DFT results

Q: What does hybrid DFT (HSE06) give for Zn<sub>2</sub>CdCaBr<sub>8</sub> (space group P-1) (remark: doubtful: it includes the strain energy of another functional's geometry)?
A: The alloy formation enthalpy from the C2/m parent compounds CdZnBr<sub>4</sub> and CaZnBr<sub>4</sub> is 2.330 meV per atom.